hybrid DFT (HSE06) run on C28H26N4NiO10 in P-1 finished: theoretical least direct gap = 3.61 eV
r2SCAN+U run on potassium rhodium neptunium oxide K₂RhNp₃O₁₂ in P1 finished: theoretical least direct gap = 0.29 eV, theoretical band gap with spin-orbit coupling = 0.24 eV
hybrid DFT (HSE06) run on Eu₂MnSbO₇ in Imma finished: theoretical least direct gap = 0.79 eV
hybrid DFT (HSE06) run on cesium cadmium bromide Cs₃Cd₂Br₇ in I4/mmm finished: theoretical least direct gap = 3.11 eV, theoretical band gap with spin-orbit coupling = 2.63 eV, theoretical least direct gap with spin-orbit coupling = 2.92 eV
hybrid DFT (HSE06) run on Na3Cr4F12 in R-3 finished: theoretical least direct gap = 2.63 eV
DFT (r2SCAN) run on lithium scandium protactinium selenide Li₂Sc₂PaSe₆ in C2/m finished: theoretical least direct gap = 0.32 eV, theoretical band gap with spin-orbit coupling = 0.15 eV
hybrid DFT (HSE06) run on lithium gadolinium selenide LiGdSe₂ in I4₁/amd finished: theoretical least direct gap = 2.43 eV
r2SCAN+rVV10 run on Sb(N3)3 in P-1 finished: theoretical least direct gap = 2.67 eV, theoretical band gap with spin-orbit coupling = 2.58 eV
hybrid DFT (HSE06) run on Ba₂CaC₆O₆N₆ in R-3 finished: theoretical least direct gap = 6.06 eV, theoretical band gap with spin-orbit coupling = 6.03 eV
r2SCAN+U run on silver magnesium manganese oxide Ag₂MgMn₂O₆ in R-3 finished: theoretical least direct gap = 1.61 eV
r2SCAN+rVV10 run on RaPH in R3m finished: theoretical least direct gap = 1.46 eV, theoretical band gap with spin-orbit coupling = 1.16 eV
r2SCAN+U run on CdNiF5 in C2/c finished: theoretical least direct gap = 1.49 eV